First-principles data

low-cristobalite SiO₂(101) with surface chlorine at an areal density of 4.9 nm⁻², surface Cl atom (bonded to Si, and to Al of the adsorbate; level with the adsorbate-free surface's top heavy atom) beside reacted AlMe2Cl (split into CH3AlCl2 (with Cl from the slab, on Cl) and CH3 (on Si)), surface coverage 0.61 nm⁻²
functional: PBEsol ΔSCF on r2SCAN+rVV10 geometries
remark: its lab check passed, but had no case like this; other products may be lower
Cl 2p3/2 binding energy (referenced to the vacuum level of the adsorbate-free surface, calibrated to one measured line): 206.45 eV

amorphous indium-zinc oxide (5:1 In:Zn), In atom (bonded to 5 O; 3.36 Å from the defect) at interstitial H (charge -1; as H on metal; nearest metals In at 1.7 Å, In at 2.5 Å, In at 3.1 Å, In at 3.3 Å and In at 3.4 Å)
functional: r2SCAN meta-GGA
remark: not checked against measurements; a learned potential made the glass; usually not the lowest form at this charge; includes a lasting rearrangement of the glass; without the cell's charged background, about 0.2 eV higher per unit of positive charge; with the core hole its sign may differ
In 1s XPS binding energy shift (initial-state approximation) referenced to the mean of all In sites in the defect-free film: -0.10 eV
defect-induced initial-state shift in the In 1s binding energy of the same atom: -0.02 eV

Ga_Si near the SiO₂/Al₀.₂₅Ga₀.₇₅N heterointerface on the polar faces, SiO₂/Al₀.₂₅Ga₀.₇₅N interface #2 (N-polar, (000-1)), 5.8 Å on the amorphous SiO₂ side, bonded to 4 O
functional: TASK
remark: one site in one model; one charge is only metastable; includes a wider rearrangement of the stack; involves a charge at which the stack's own anions bond to each other; not converged with the cell's size; the same calculation in HSE06 missed its lab check
(+2/+1) charge transition level above the VBM of Al₀.₂₅Ga₀.₇₅N: -0.20 eV
(+2/0) charge transition level above the VBM of Al₀.₂₅Ga₀.₇₅N: -0.11 eV

monoclinic HfO2 (space group P21/c), W on Hf's site next to Zr on Hf's site, charge +1, spin 1/2, about C1 symmetry, nucleus: O with 1 W at 1.95 Å and 2 Hf at 2.12 to 2.21 Å, 1.95 Å from the atom with the most spin
functional: DD-PBE0 on HSE06 geometries
isotropic hyperfine interaction with the oxygen-17 nucleus: 0.33 MHz
axial component of the ¹⁷O hyperfine tensor, (A∥ − A_iso)/2: -5.74 MHz
nuclear quadrupole coupling constant of ¹⁷O: -2.80 MHz
N↑ − N↓ in the atom's Voronoi cell: 0.036 electrons

W (space group No. 229), randomly distributed Mg_W substitutional defects, c = 6.0/100 per lattice site
functional: r2SCAN on PBEsol geometries
density of states at the Fermi level: 0.42 states/(eV atom)

SiH2Cl adsorbed on Ni/Si-terminated NiSi(111) precovered with 1.9 (EtCp) per nm², 1.54 nm² cell
functional: rev-vdW-DF2
remark: this method missed its lab check on clean surfaces
energy of formation from SiH₄(g), HCl(g) and H₂(g): -1.81 eV

Sb_4 cluster on uncovered β-Si₃N₄(0001), lowest-energy structure lying parallel to the surface
functional: r2SCAN+rVV10
remark: the surface is metastable, as it has a lower form; the flat form isn't level
d_min(Sb-Sb) in the cluster: 2.75 Å
shortest interatomic distance to N in the surface: 2.10 Å
Bader charge transfer from the cluster to the support (positive when the cluster loses electrons): 1.53 e
total Hirshfeld spin moment of the cluster: 0.0 μ_B
adhesion energy relative to the free cluster frozen in its supported geometry (positive = bound): 8.51 eV

H absorbed interstitially just beneath the TiSi(210) surface with Si/Ti termination, axes b < c < a, the most weakly bound atom of an adsorbed layer of 10.3 H atoms/nm² (10 per cell), with the others left on the surface, most stable site 2.15 to 4.3 Å deep
functional: r2SCAN+rVV10 on rescaled rev-vdW-DF2 geometries
remark: the same calculation in rev-vdW-DF2 missed its lab check on pure metals
energy difference ΔE with respect to H at the surface adsorption site: 0.15 eV

CH₂CC adsorbed on Al/Cu-terminated θ-CuAl₂(101)
functional: rev-vdW-DF2
remark: this method missed its lab check
E_form using CH₄ gas and H₂ gas as references: 4.25 eV

amorphous InGaZnO4 of low density (4.75 g/cm³), O atom (bonded to 2 In and 1 Zn; 3.96 Å from the defect) at an O vacancy holding one H (charge -1; as H on metal; the missing O was bonded to 2 In, 1 Ga and 1 Zn; nearest metals In at 1.7 Å, Ga at 2.0 Å, In at 2.4 Å, Zn at 2.7 Å and Zn at 3.4 Å)
functional: r2SCAN meta-GGA
remark: such values missed their lab check; a learned potential made the glass; it may ionize in a larger cell; metals trap two of the electrons, and in HSE06 such forms are almost never as stable as charge +1
¹⁷O quadrupolar coupling constant C_Q: 4.80 MHz
EFG tensor asymmetry: 0.68

zinc and tungsten co-doped zinc blende GaN, 25 at.% Zn and 8.33 at.% W on the cation sublattice, zero stress, one Ga₃₂Zn₁₂W₄N₄₈ special quasirandom structure (SQS)
functional: r2SCAN+rVV10
volume per cation: 23.37 Å3

Ir(CH₂CHCH₂)₃(ads) → Ir(CH₂CHCH₂)₂(CH₂CHCH)(ads) + H(ads) on Ir(111) at a NH precoverage of 3.7 nm⁻², lateral cell area: 1.61 nm²
functional: r2SCAN+rVV10//rev-vdW-DF2
remark: the same calculation in rev-vdW-DF2 missed its lab check on clean surfaces' barriers; counts from the reactant's rearranged layer; the top may be too high, as its layer is in a higher form than the reactant's; the search may have missed a lower arrangement of the layer; the barrier may be far too high, as the top wasn't joined to the reactant; the barrier may be too low, as DFT didn't follow the whole path; any barrier to entering the layer is left out; no saddle, as the path falls straight to the products
maximum energy along the proposed reaction path, relative to the gas-phase reactant: -0.52 eV

alpha-Al₂O₃, N-F pair (NO–FO), charge +1, spin 1/2, about C1 symmetry, nucleus: Al with 5 O at 1.82 to 2.03 Å and 1 N at 2.10 Å, 2.1 Å from the atom with the most spin
functional: PBEsol on HSE06 geometries
remark: the isotropic part lacks core polarization
isotropic component of the aluminum-27 hyperfine interaction: 9.57 MHz
b(²⁷Al) = (A_∥ − A_iso)/2: 4.08 MHz

ZrSiO4 (space group I41/amd), Al on Si's site next to a vacancy of O, charge +2, spin 1/2, about C1 symmetry, nucleus: Zr with 8 O at 2.11 to 2.31 Å, 2.18 Å from the atom with the most spin
functional: DD-PBE0 on HSE06 geometries
C_Q(⁹¹Zr): -20.8 MHz
N↑ − N↓ in the atom's Voronoi cell: -0.008 electrons

aqueous-phase Si–As bond cleavage of SiF₃–AsH₂ by the OH⁻ anion (cluster model of Si doped with As), extra explicit waters: 3, etchant: 1 M, mechanism: associative
functional: LC-ωPBE-D3(BJ)/SMD//B3LYP-D4
remark: this method missed its lab check
Gibbs energy of activation at 25 °C taken as the largest increase from the reactants or any preceding minimum: 54.8 kJ mol⁻¹
log10 of the Eyring rate constant per bond (s⁻¹) at 25 °C and 1 M etchant: 3.2

the reaction Co(CO)(NO)* → Co(CO)* + NO* on Al/Co-terminated CoAl(110)
functional: harmonic transition-state theory on RPBE//rev-vdW-DF2
remark: a ligand is bound by another atom than usual; the saddle has no imaginary mode on a rigid slab
log10 of the forward rate coefficient in s⁻¹ at 200 °C: 7.9
log10 of the forward rate coefficient in s⁻¹ at 300 °C: 8.7
log10 of the forward rate coefficient in s⁻¹ at 400 °C: 9.4

GaN(0001), with OH on three in four of the top Ga atoms and H2O on the rest, etch step *Ga + *OH + HBr(g) → *Ga-Br + H2O(g) (HBr turning OH into H2O), 1.05 nm² cell
functional: r2SCAN+rVV10
remark: not checked against measurements; a better way to the gas may need less; other bonds change too; the polar slab has an unscreened field; the surface is metastable, as it has a lower form
E_des(product): 0.27 eV

amorphous Ga-Zn oxide (Ga:Zn = 5:1), O atom (bonded to 3 Ga; 2.44 Å from the defect) at interstitial H (charge -1; as H on metal; nearest metals Ga at 1.7 Å, Ga at 1.8 Å, Ga at 2.8 Å, Ga at 3.0 Å and Ga at 3.6 Å)
functional: r2SCAN meta-GGA
remark: such values missed their lab check; a learned potential made the glass; usually not the lowest form at this charge; includes a lasting rearrangement of the glass
¹⁷O quadrupolar coupling constant C_Q: 5.27 MHz
EFG tensor asymmetry: 0.15

fluorite CaF₂, H-Na pair (Hᵢ–Na_{Ca}), charge 0, C2v symmetry, atom: the defect's H, with 2 F, 1 Na and 1 Ca as neighbours
functional: r2SCAN meta-GGA
largest eigenvalue of the on-site force-constant matrix (all other atoms held fixed): 9.06 eV/Å²
second-largest eigenvalue of the single-atom Hessian (all other atoms frozen): 8.45 eV/Å²
on-site force constant along the softest direction (all other atoms fixed): 4.19 eV/Å²
harmonic ZPE(H) − ZPE(D): 74 meV

bixbyite In₂O₃, F-Zn pair (Fᵢ–Zn_{In}), charge -1, spin 1/2, on the In site with 6 O at a mean 2.18 Å, about C1 symmetry, nucleus: In with 6 O at 2.15 to 2.24 Å, 4.51 Å from the atom with the most spin
functional: HSE06 hybrid DFT
¹¹⁵In nuclear quadrupole coupling constant: -115 MHz
asymmetry parameter of the electric-field-gradient (EFG) tensor: 0.60
N↑ − N↓ in the atom's Voronoi cell: 0.000 electrons
s-orbital spin population in the atom's PAW sphere: -0.001 electrons
d-projected spin magnetization within the atom's PAW sphere: 0.001 electrons

SnF₃-NHSn(OH)₃ + HF reaction in water (Sn–N cleavage, cluster model of an oxidized Sn nitride surface), 3 additional explicit water molecules, 1 M etchant, pathway in which the metal first binds the incoming group
functional: ωB97M-V/SMD//B3LYP-D4
remark: this method missed its lab check; no saddle was found, so a constrained structure stands in for it; includes the metal's uptake of water; the metal may hold too few waters; forms with a further bridge, which can be much lower, were left out
electronic energy change from the isolated reactants to transition state 2 (Sn-N bond dissociation): -174.8 kJ mol⁻¹

V_O near the a-HfO₂/a-SiO₂ interface, model 2, 0.3 Å into the amorphous HfO2 from interface 1, total charge 0, reaction: the O vacancy + H2 → 2 H on its cations
functional: r2SCAN meta-GGA
remark: one path at one site in one model; the H2 is bound to the site; may include a change elsewhere in the stack; a doubtful saddle; no saddle lies above both ends; not checked against measurements
ΔE_TS vs. neutral site + H₂(g): 0.86 eV

BAs (space group No. 216), O interstitial at the B-core 30° Shockley partial dislocation, Burgers vector 1/6⟨112⟩, line along ⟨110⟩, glide plane (111), core structure: glide set, with its core atoms paired along the line, one defect per 13.5 Å of line
functional: r2SCAN meta-GGA
remark: this method missed its lab check in Si; the clean dislocation would itself be charged
binding energy to the dislocation in charge state 0 (positive = attractive): 2.24 eV

the reaction (CH3)3CNH2* → CH3C(CH2)(CH3)NH2* + H* on Ru(0001) precovered with 0.6 cymene per nm², 1.59 nm² cell, cymene: p-cymene
functional: harmonic transition-state theory on r2SCAN+rVV10//rev-vdW-DF2
remark: the same calculation in rev-vdW-DF2 missed its lab check on clean surfaces' barriers; may be too fast, as any rise to the separated fragments isn't counted
log10 of the forward rate coefficient in s⁻¹ at 200 °C: 6.5
log10 of the forward rate coefficient in s⁻¹ at 300 °C: 7.5
log10 of the forward rate coefficient in s⁻¹ at 400 °C: 8.2

Rh(100) + 13.9 I/nm² (adsorbed on the bare surface), A = 1.15 nm² per surface cell
functional: r2SCAN+rVV10
remark: a rebuilt layer, which a real surface needn't reach; its electronic state is in doubt; r2SCAN+rVV10's magnetism here may be an artefact
Bader charge before modification (mean), lifted surface Rh bonded to 5 added I: -0.04 e
mean net Bader charge after modification, lifted surface Rh atoms bonded to 5 added I atoms: 0.22 e

zinc-blende GaAs (space group F-43m), Tc on Ga's site, in its lowest form at each charge
functional: HSE06 hybrid DFT
remark: a doubtful electronic state
change in defect formation energy at -1.5% volumetric strain under hydrostatic deformation, charge state +1, Fermi level at the VBM: 2 meV
change in defect formation energy at +1.5% volumetric strain under hydrostatic deformation, charge state +1, Fermi level at the VBM: -1 meV
change in defect formation energy at -2% biaxial strain in the (001) plane for charge state +1, with the Fermi level at the VBM: 59 meV
change in defect formation energy at +2% biaxial strain in the (001) plane for charge state +1, with the Fermi level at the VBM: 124 meV
formation energy relative to the unstrained crystal at -1% strain under [110] uniaxial stress, charge +1, Fermi energy at the valence band edge: 55 meV
formation energy relative to the unstrained crystal at +1% strain under [110] uniaxial stress, charge +1, Fermi energy at the valence band edge: 35 meV

shorted FeCAP made of (111)-oriented Pca21 Hf₀.₅Zr₀.₅O₂ and Ru(0001) electrodes, 6 cation planes thick, ordered alloy, hcp Ru strained to fit the film, abrupt single-domain model, polarization counted from cubic fluorite, polarized from bottom to top, with one O vacancy just under cation plane 6 from the bottom (by its place in the cubic fluorite), on a site that is fourfold in the bulk, one per 45 Å², neutral cell
functional: PBEsol on r2SCAN+rVV10 geometries
remark: not checked against measurements; the vacancy moved to another sort of site, and these values are for that one
uncorrected vacancy formation energy referenced to O₂ at 0 K: 3.81 eV

rutile TiO₂ with 1 Ti replaced by Gd and 1 interstitial hydrogen in a supercell of 16 formula units, most stable configuration found, cell and ions fully relaxed, P1 symmetry, ideal rutile axes (a ≤ b)
functional: DFT-LDA
remark: not checked against measurements; the rutile cell can't hold a distortion that may lower it; undoped rutile TiO2 comes out much too soft; includes local shifts around the defects
polar displacement parallel to a averaged over titanium sites: 0.008 Å
average b-axis polar displacement of titanium atoms: 0.023 Å
mean polar off-centring of titanium along the c axis: 0.020 Å

the transition state of the gas-phase protolysis Nb(NH2)Cl4 + NH3 → Nb(NH2)2Cl3 + HCl, singlet path
functional: ωB97X-D3(BJ)
bond-forming H···Cl distance: 1.35 Å
Mayer bond order of the developing hydrogen–chlorine bond: 0.81

rhombohedral LaAlO3 (space group R-3c), Bi on La's site
functional: r2SCAN meta-GGA
nearest-neighbor Bi-O distance (charge state 0): 2.41 Å
Bi off-site displacement, q = 0: 0.08 Å
nearest-neighbor Bi-O distance (charge state -1): 2.47 Å
Bi off-site displacement, q = -1: 0.01 Å

a Si vacancy with added 2 H near the interface of HfO2/SiO2 on Si(001), 3.0 Å into the Si from interface 1, the upper (001) face of Si against SiO2
functional: r2SCAN meta-GGA
remark: one site in one model; the same calculation in HSE06 missed its lab check
0/-1 trap level above the silicon valence band edge: 0.74 eV

hexagonal La2O3 (space group P-3m1), Ge on La's site next to Ge on La's site, charge -2, on the O site with 4 La at 2.37 to 2.45 Å
functional: r2SCAN meta-GGA
remark: such values missed their lab check, which had only other elements
initial-state ΔBE(La 3d) vs. defect-free crystal (single atom at r = 6.5 Å from defect center): -0.41 eV